Calculated properties

Formula & Space group & System & Theory & Result \\
\hline
orthorhombic Na$_{3}$FeO$_{2}$ & Imm2 & - & r2SCAN & calculated bandgap energy 1.27 eV \\
monoclinic KSiBO$_{4}$ & Cm & - & G0W0@r2SCAN, before the exciton & calculated E$_{g}$ (G0W0, no excitonic correction) 8.50 eV \\
CaCu3O4 & Cmmm & - & HSE06 & calculated smallest direct band-gap energy E$_{g}$,dir 3.37 eV \\
triclinic Si$_{2}$H$_{4}$O(OH)Cl & P1 & - & r2SCAN+D4 & E$_{f}$ -0.98 eV per atom \\
orthorhombic Tl$_{7}$Cu$_{2}$F$_{11}$ & Amm2 & - & r2SCAN & calculated smallest direct band-gap energy E$_{g}$,dir 1.43 eV \\
trigonal CsLaTe$_{2}$I & P-3m1 & - & r2SCAN+rVV10 & E$_{f}$ -1.43 eV per atom \\
tetragonal LiNi$_{2}$FeO$_{4}$ & P4/mmm & element: Fe & PBEsol+U+V & average Hubbard interaction ⟨U⟩ by the linear-response (LR) method 5.91 eV; average intersite interaction V with the ligands from linear-response theory 0.85 eV; d-state share of the valence band edge calculated with PBEsol+U+V 11 % \\
monoclinic CsRbO & P2$_{1}$/m & - & r2SCAN+rVV10 & calculated smallest direct band-gap energy E$_{g}$,dir 1.97 eV \\